crystal  functional  remark  step-foot site energy referenced to the terrace [eV]
isolated Cu adatom at an In-alloyed B-type step edge on Cu(111) (In in alternate edge sites)  PBEsol  the adatom is metastable, as it's lower once it enters or rearranges the surface; the added element's arrangement is assumed  -0.636